Simulation summary

At the HLE17 level, CO2 (space group Pa-3) (+3% uniaxial strain along [110]) (remark: doubtful) shows a directional harmonic mean hole mass ⟨1/mh*⟩⁻¹ of 6.641 m_e.
According to optB88-vdW, BaIrRh2In4 (space group R-3m) ((11-20) biaxial strain, ε∥ = +4.5%, ε⊥ = 0) has a mean density of states in a window of roughly ±0.2 eV centred on EF of 0.589 states/eV per atom.